Q: What does rev-vdW-DF2 give for the band of the symmetric Si-C stretch of CH3 bonded to Si (mixed with the symmetric Si-O stretch of O bonded to two Si; one mode per cell) at the reacting site before the step O-SiMe3* + SiH2Cl2 → O-SiH2Cl* + SiMe3Cl (earlier: SiMe3(NMe2) binds at O-H and loses NMe2 as HNMe2) on α-cristobalite SiO2(101) with 4.9 single silanols per nm² (1.6 nm² cell)?
A: The mean length of the bonds involved in the stretch is 1.871 angstrom.